Task: estimate the r²SCAN+rVV10 result for a 4-atom Pd cluster on bare CoSi2(111), ending in a Si-Co-Si trilayer (lowest heaped or upright form).
Answer: r<sub>min</sub>(Pd-Pd) within the cluster 2.62 Å, distance to the nearest surface Si atom 2.44 Å, net Bader charge of the cluster -1.18 e, cluster net spin magnetic moment from Hirshfeld analysis 0.0 μB and metal–support adhesion energy of the whole cluster, with the free cluster held in its adsorbed shape (positive if bound) 9.68 eV